DFT results

According to OFR2, CaTiPt2In (I-4m2) has an average volume per atom of 20 Å3/atom.